{"formula": "a-InGaZnO4 (cooling rate 270 K/ps)", "case": "O atom (bonded to 1 In, 1 Ga and 2 Zn at 1.85 to 2.14 Å), pristine structure from quench run 2", "xc": "r2SCAN with semicore states", "remark": "such values missed their lab check; a learned potential made the glass", "nuclear quadrupole coupling constant C_Q of ¹⁷O [MHz]": -3.64}